DFT results

Ca4PdGe (C2/c) | r²SCAN | interband ε2 (0.5 eV) 42 | interband ε2 (0.75 eV) 29 | interband ε2 (1 eV) 21 | interband ε2 (1.25 eV) 15 | interband ε2 (1.5 eV) 15 | interband ε2 (2 eV) 13
HfTa5C4 (C2/m) | r²SCAN | interband ε2 (0.5 eV) 45 | interband ε2 (0.75 eV) 36 | interband ε2 (1 eV) 29 | interband ε2 (1.25 eV) 26 | interband ε2 (1.5 eV) 25 | interband ε2 (2 eV) 19